TiP-type ZrAs (P63/mmc)
functional: WC
bulk elastic modulus: 131 GPa

HfSnS4 (P-3m1)
functional: optB88-vdW
harmonic average of the effective mass of holes over crystal directions: 0.883 mₑ